When a free-standing ZrO2 slab (parent phase: tetragonal P42/nmc, orientation: (112), cation layers: 8) (orientation given for a 3.6 × 3.6 × 5.2 Å bulk cell, 1 × 2 nitrogen atoms replacing 1 × 3 oxygen atoms per 37 Å² cell on each face) is calculated with r2SCAN+rVV10 (remark: not checked against measurements; it may have no barrier to the lower form; only metastable), the mean cation Bader charge in cation layer 1 (counted from the face with the higher vacuum level) is 2.44 e, the mean cation Bader charge in cation layer 2 (counted from the face with the higher vacuum level) is 2.58 e, the mean cation Bader charge in cation layer 3 (counted from the face with the higher vacuum level) is 2.67 e, the mean cation Bader charge in cation layer 4 (counted from the face with the higher vacuum level) is 2.68 e, the mean cation Bader charge in cation layer 5 (counted from the face with the higher vacuum level) is 2.69 e and the mean cation Bader charge in cation layer 6 (counted from the face with the higher vacuum level) is 2.65 e.
When a free-standing (011) film of 8 cation layers cut from polar orthorhombic (Pca21) HfO2 (polar axis c, with 3 H2O taken up on each face and 1 × (H⁺ taken off on the positive face and H⁺ added on the negative face) per 37 Å² cell) is calculated with r2SCAN+rVV10 (remark: not checked against measurements), the mean cation Bader charge in cation layer 1 (counted from the polarization's positive face) is 2.66 e, the mean cation Bader charge in cation layer 2 (counted from the polarization's positive face) is 2.67 e, the mean cation Bader charge in cation layer 3 (counted from the polarization's positive face) is 2.66 e, the mean cation Bader charge in cation layer 4 (counted from the polarization's positive face) is 2.66 e, the mean cation Bader charge in cation layer 5 (counted from the polarization's positive face) is 2.66 e and the mean cation Bader charge in cation layer 6 (counted from the polarization's positive face) is 2.66 e.
We ran r2SCAN+rVV10 on a Pca2_1 Hf0.5Zr0.5O2 (101) slab in vacuum (8 cation layers) ([001] polar axis, Hf and Zr on alternating atomic planes, H2O adsorbed on both surfaces at 4 per 37 Å² each) (remark: not checked against measurements; it may have no barrier to the lower form; only metastable) and found that its mean cation Bader charge in cation layer 1 (counted from the polarization's positive face) is 2.69 e, its mean cation Bader charge in cation layer 2 (counted from the polarization's positive face) is 2.67 e, its mean cation Bader charge in cation layer 3 (counted from the polarization's positive face) is 2.67 e, its mean cation Bader charge in cation layer 4 (counted from the polarization's positive face) is 2.67 e, its mean cation Bader charge in cation layer 5 (counted from the polarization's positive face) is 2.68 e and its mean cation Bader charge in cation layer 6 (counted from the polarization's positive face) is 2.67 e.
When a free-standing (110)-cut membrane of rutile-structured GeO2 (P42/mnm) comprising 4 cationic layers (2×1 supercell, 5 H2O adsorbed on each surface per 36 Å² cell) is calculated with r2SCAN+rVV10 (remark: not checked against measurements), the mean cation Bader charge in cation layer 1 (counted from the surface, mean of both faces) is 2.58 e and the mean cation Bader charge in cation layer 2 (counted from the surface, mean of both faces) is 2.59 e.
We ran r2SCAN+rVV10 on c-CeO2(111) (fluorite, Fm-3m, free-standing slab, 5 cation layers) (double-sided NH3 adsorption, 1 per side per 51 Å² cell) (remark: not checked against measurements) and found that its mean cation Bader charge in cation layer 1 (counted from the surface, mean of both faces) is 2.37 e, its mean cation Bader charge in cation layer 2 (counted from the surface, mean of both faces) is 2.39 e and its mean cation Bader charge in cation layer 3 (counted from the surface, mean of both faces) is 2.39 e.
When an unsupported 10-cation-layer slab model of the brookite TiO2 (001) surface (indices in the a, b, c = 9.2, 5.4, 5.1 Å setting, adsorbate-free) is calculated with r2SCAN+rVV10 (remark: not checked against measurements), the mean cation Bader charge in cation layer 1 (counted from the surface, mean of both faces) is 2.24 e, the mean cation Bader charge in cation layer 2 (counted from the surface, mean of both faces) is 2.34 e, the mean cation Bader charge in cation layer 3 (counted from the surface, mean of both faces) is 2.35 e, the mean cation Bader charge in cation layer 4 (counted from the surface, mean of both faces) is 2.35 e and the mean cation Bader charge in cation layer 5 (counted from the surface, mean of both faces) is 2.35 e.